Computed values

Calculations on Sc4Ti4Nb8C12ON4 (Cm) (without spin polarization) with r2SCAN yield a formation enthalpy of -1.06 eV atom⁻¹.